Calculated properties

We ran HSE06 + a hydrogenic model with r²SCAN's band mass on a gadolinium substitutional on molybdenum in 2H-MoS2 (remark: not converged with the cell's size; not checked against measurements; 4f levels left out) and found that its (0/-1) CTL above the VBM is 0.09 eV and its (0/-1) CTL below the CBM is 1.36 eV.
We ran HSE06 on interstitial O in alpha-quartz SiO2 [P3221] (net spin 1 μB at charge +1 and 0 μB at charge 0, in a metastable form at charge +1) and found that its (+1/0) CTL above the VBM is 1.11 eV and its (+1/0) CTL below the CBM is 6.71 eV.
We ran r²SCAN with HSE06 band edges on an interstitial ruthenium atom in C [Fd-3m] (remark: a lower state may be missing; not converged with the cell's size; less sure for a partly filled d or f shell; an unsure finite-size correction; the host's gap may be too narrow) and found that its (+2/+1) CTL above the VBM is 1.25 eV and its (+2/+1) CTL below the CBM is 4.05 eV.
When an interstitial fluorine atom in rhombohedral BaTiO3 [R3m] is calculated with HSE06 (remark: a lower state may be missing; the host's gap is unsure; the guest may have taken a host atom's site; this method missed its lab check), the (+2/+1) CTL above the VBM is 0.88 eV and the (+2/+1) CTL below the CBM is 3.40 eV.
When a nitrogen substitutional on oxygen in cubic Y2O3 (in its lowest form at each charge) is calculated with r2SCAN (remark: not checked against measurements), the (0/-1) CTL above the VBM is 1.71 eV, the ∂(ε(0/-1) − E_VBM)/∂P is 7 meV/GPa and the pressure dependence of the (0/-1) level depth below EC, d(EC − ET)/dP is 20 meV/GPa.
When the nitrogen–vacancy pair in diamond-cubic Ge [Fd-3m] (net spin 1 μB at charge -2 and 0 μB at charge -3) is calculated with DD-r²SCAN (remark: depends on the cell's size), the (-2/-3) CTL above the VBM is 0.61 eV and the (-2/-3) CTL below the CBM is 0.10 eV.
When a calcium substitutional on hafnium in tetragonal HfO2 is calculated with HSE06 (remark: the host's gap may be too narrow), the (0/-2) CTL above the VBM is 1.38 eV and the (0/-2) CTL below the CBM is 4.93 eV.
We ran HSE06 on S on N's site in free-standing monolayer h-BN (remark: such values missed their lab check) and found that its (+1/0) CTL above the VBM is 3.27 eV, its (+1/0) transition level referenced to vacuum is -3.29 eV, its (0/-1) CTL above the VBM is 4.79 eV and its (0/-1) transition level referenced to vacuum is -1.78 eV.